At the r²SCAN+rVV10 level, MoBr6 [R-3] (at 8 GPa) (remark: without LO-TO splitting) shows a highest Γ-point phonon frequency of 261 cm-1.